Within r²SCAN, MgInSiN3 in C222_1, no. 20 is found to have a volume of 12.1 Å^3/atom.
Within r²SCAN+rVV10, GeTeSe in P2/m, no. 10 is found to have a volume of 30.6 Å^3/atom.
Ag2OF in P2_1/c, no. 14 was studied in r²SCAN, where its volume equals 14.1 Å^3/atom.
Within r²SCAN, SrMnN2 in P21/c is found to have a volume of 14.4 Å^3/atom.
Na2SnOsO6 (sodium tin osmium oxide) in P2_1/c, no. 14 was studied in r²SCANh, where its volume equals 11.2 Å^3/atom.
Sr3SnOS4 in R3c, no. 161 was studied in r²SCAN, where its volume equals 24.3 Å^3/atom.
Within r²SCAN+rVV10, BeSb2 (beryllium antimonide) in P4_2/ncm, no. 138 is found to have a volume of 27.1 Å^3/atom.
Within r²SCAN+rVV10, Ni3SnTe4 (nickel tin telluride) in P-3m1, no. 164 is found to have a volume of 21.2 Å^3/atom.
Within r²SCAN, Si2BP in I-42d, no. 122 is found to have a volume of 15.2 Å^3/atom.
ZrTi3CrMn3Fe4 in Cm was studied in r²SCAN, where its volume equals 14.1 Å^3/atom.
Within r²SCAN, the Zr-Co-Rh compound ZrCo3Rh4 in P4/mmm, no. 123 is found to have a volume of 13.9 Å^3/atom.
Within r²SCAN, Ti2GaB2 (titanium gallium boride) in P-6m2, no. 187 is found to have a volume of 11.8 Å^3/atom.
Ba2CrRuO6 in R-3m was studied in r²SCAN, where its volume equals 13.2 Å^3/atom.
Hf5Nb7TeS5 in P4mm was studied in r²SCAN, where its volume equals 18.7 Å^3/atom.
Nb12Mn3Fe in Fm-3 was studied in r²SCAN, where its volume equals 17.1 Å^3/atom.
Within r²SCAN, Sr2NiN2 (strontium nickel nitride) in I4/mmm, no. 139 is found to have a volume of 18.1 Å^3/atom.